crystal; symmetry; system; theory; remark; density of states within about 0.4 eV of the Fermi level [states/eV per atom]
Zr4C2O; P-1, #2; -; DFT (PBEsol); -; 0.337
Zr5Al2Sb; Fmmm; Bi substituting for Sb, 1 in 4; DFT (r2SCAN); -; 1.048
ScPt2Zn3; P6/mmm, #191; neutral Sc(Zn) center, periodic cell with 36 atoms; SCAN+rVV10; -; 0.445
PtAu15; P-6m2, #187; neutral V(Au) center (site 4 of 5), periodic cell with 32 atoms; DFT (r2SCAN); -; 0.299
BaSnZnSb2; Cc, #9; S(Sb) center (8-fold site), sublattice concentration 1/12; optPBE-vdW; doubtful; 0.210
MgTiCu4; F-43m; neutral Ti vacancy, 24-atom cell; DFT (PBEsol); -; 0.657
La8Ru3Pt2; P-1; neutral Pt-on-La antisite (next to 2 Pt and 2 Ru), 26-atom cell; DFT (PBEsol); -; 0.738
La6IrCoPt2; R3; Sr substituting for La (site 2 of 2), 1 in 24; hybrid DFT (HSE06); -; 0.603